HSE06 hybrid DFT run on In₄P₃Sb (space group P1), Pb on the In site (Pb_In) (site 1 of 8), 1 in 16 finished: theoretical HOMO-LUMO energy gap ΔEHL = 0.000 eV
DFT-LDA run on Fe3Sn7 (space group Im-3m), neutral C interstitial, 40-atom cell finished: theoretical HOMO-LUMO energy gap ΔEHL = 0.000 eV
DFT (PBEsol) run on Ba₃Mg₂As₄ (barium magnesium arsenide) (space group C2/m) finished: theoretical HOMO-LUMO energy gap ΔEHL = 0.000 eV
GAM run on SnGe₂C (space group P6̄m2) finished: theoretical HOMO-LUMO energy gap ΔEHL = 0.000 eV